Computed values

| Crystal | Case | Functional | Remark | Result |
|---|---|---|---|---|
| an extra Br atom in amorphous Ti35Si22N43 | in one cell, at the most stable site, with nearby atoms Ti 2.57, Ti 2.61, Ti 2.70, Ti 2.73, N 2.76, Ti 2.87, N 2.92 Å away, without zero-point energy | r2SCAN | not checked against measurements; the glass itself settled at a site, which makes this unsure; a most stable site has a host atom moved to another place, and a lower one may have been missed; a learned potential made the glass | solution energy E_sol at the lowest-energy site (per atom, referenced to Br2 gas) -0.38 eV |
| additional O atom in a-Ta4N5 | in one cell, at the most stable site, with nearby atoms Ta 2.13, Ta 2.15, Ta 2.25, Ta 2.33, N 2.44 Å away, without zero-point energy | PBEsol on rescaled r2SCAN geometries | not checked against measurements; a most stable site has a host atom moved to another place, and a lower one may have been missed; a learned potential made the glass | solution energy E_s per dissolved atom at the energetically preferred site, from O2 gas (spin S = 1) -4.48 eV |
| additional O atom in a-WN | most favorable site in a single supercell, 1.96, 1.99 and 2.02 Å from nearby W atoms, zero-point energy not included | r2SCAN | not checked against measurements; a most stable site has a host atom moved to another place, and a lower one may have been missed; a learned potential made the glass | solution energy E_s per dissolved atom at the energetically preferred site, from O2 gas (spin S = 1) -3.20 eV |
| additional F atom in a-Ta36Si14N50 | single structural model, most stable position, neighboring tantalum atoms at 2.22, 2.35, 2.40 and 2.56 Å, no zero-point correction | RPBE on rescaled r2SCAN geometries | not checked against measurements; a cell of the glass isn't fully settled; a most stable site has a host atom moved to another place, and a lower one may have been missed; a learned potential made the glass | solution energy E_sol at the lowest-energy site (per atom, referenced to F2 gas) -3.18 eV |
| additional O atom in a-Pd80Si20 | in one cell, at the most stable site, with nearby atoms Si 1.66, Pd 2.23, Pd 2.27, Pd 2.44 Å away, without zero-point energy | PBEsol on rescaled r2SCAN geometries | not checked against measurements; a learned potential made the glass | solution energy E_s per dissolved atom at the energetically preferred site, from O2 gas (spin S = 1) -0.71 eV |
| additional He atom in a-Ta36Si14N50 | in one cell, at the most stable site, with nearby atoms N 2.28, N 2.34, N 2.46, Ta 2.74, Ta 3.01, Ta 3.28, Ta 3.39 Å away, without zero-point energy | r2SCAN | not checked against measurements; a learned potential made the glass | minimum solution energy per He atom, referenced to gaseous He 0.67 eV |
| additional O atom in a-Ni55W45 | averaged over cells, excluding ZPE | RPBE on rescaled r2SCAN geometries | not checked against measurements; the glass itself settled at a site, which makes this unsure; a cell of the glass isn't fully settled; a most stable site has a host atom moved to another place, and a lower one may have been missed; a learned potential made the glass | solution energy E_s per dissolved atom at the energetically preferred site, from O2 gas (spin S = 1) -1.80 eV |
| additional H atom in a-Ru80P20 | averaged over cells, excluding ZPE | PBEsol on rescaled r2SCAN geometries | the same calculation in r2SCAN missed its lab check on diffusion barriers; a learned potential made the glass | solution energy E_sol at the lowest-energy site (per atom, referenced to H2 gas) -0.21 eV |
| an extra F atom in amorphous Ta50N32O18 | in one cell, at the most stable site, with nearby atoms Ta 2.13, Ta 2.14, N 2.46 Å away, without zero-point energy | r2SCAN | not checked against measurements; a cell of the glass isn't fully settled; a learned potential made the glass | solution energy E_sol at the lowest-energy site (per atom, referenced to F2 gas) -4.87 eV |
| an extra Cl atom in amorphous Ta75Si25 | in one cell, at the most stable site, with nearby atoms Ta 2.41, Ta 2.42, Ta 2.45, Ta 2.54, Ta 2.57, Si 2.74, Si 2.75 Å away, without zero-point energy | r2SCAN | not checked against measurements; a most stable site has a host atom moved to another place, and a lower one may have been missed; a learned potential made the glass | solution energy E_sol at the lowest-energy site (per atom, referenced to Cl2 gas) 0.60 eV |
| an extra He atom in amorphous WN | in one cell, at the most stable site, with nearby atoms N 2.33, N 2.38, N 2.39, N 2.41, N 2.42, N 2.42, N 2.48, W 2.69, W 2.87, W 2.89, W 2.94, W 2.96, W 3.21, W 3.22 Å away, without zero-point energy | PBEsol on rescaled r2SCAN geometries | not checked against measurements; a learned potential made the glass | minimum solution energy per He atom, referenced to gaseous He 0.85 eV |
| an extra O atom in amorphous NbN | mean over cells, without zero-point energy | r2SCAN | not checked against measurements; a most stable site has a host atom moved to another place, and a lower one may have been missed; a cell of the glass isn't fully settled; a learned potential made the glass | solution energy E_s per dissolved atom at the energetically preferred site, from O2 gas (spin S = 1) -4.21 eV |
| additional O atom in a-Ta39Al14N47 | in one cell, at the most stable site, with nearby atoms Al 1.74, Ta 2.12, Ta 2.16 Å away, without zero-point energy | RPBE on rescaled r2SCAN geometries | not checked against measurements; a most stable site has a host atom moved to another place, and a lower one may have been missed; a learned potential made the glass | solution energy E_s per dissolved atom at the energetically preferred site, from O2 gas (spin S = 1) -4.04 eV |
| an extra He atom in amorphous Ti42Si8N50 | in one cell, at the most stable site, with nearby atoms N 2.40, N 2.48, N 2.53, N 2.60, N 2.65, Ti 2.66, Ti 2.89, Ti 3.03, Ti 3.18, Ti 3.19, Ti 3.20, Ti 3.26 Å away, without zero-point energy | PBEsol on rescaled r2SCAN geometries | not checked against measurements; a cell of the glass isn't fully settled; a learned potential made the glass | minimum solution energy per He atom, referenced to gaseous He 0.43 eV |
| additional Cl atom in a-Ti37Al27C36 | averaged over cells, excluding ZPE | RPBE on rescaled r2SCAN geometries | not checked against measurements; a site's energy may be too low, if the glass itself settled; a most stable site has a host atom moved to another place, and a lower one may have been missed; the glass itself settled at a site, which makes this unsure; a learned potential made the glass | solution energy E_sol at the lowest-energy site (per atom, referenced to Cl2 gas) -0.37 eV |
| an extra O atom in amorphous Ru50Ti50 | in one cell, at the most stable site, with nearby atoms Ti 1.92, Ti 1.98, Ti 2.06, Ti 2.09 Å away, without zero-point energy | r2SCAN | not checked against measurements; a learned potential made the glass | solution energy E_s per dissolved atom at the energetically preferred site, from O2 gas (spin S = 1) -4.18 eV |
| additional F atom in a-Ru70Ta30 | averaged over cells, excluding ZPE | RPBE on rescaled r2SCAN geometries | not checked against measurements; the glass itself settled at a site, which makes this unsure; a most stable site has a host atom moved to another place, and a lower one may have been missed; a learned potential made the glass | solution energy E_sol at the lowest-energy site (per atom, referenced to F2 gas) -1.33 eV |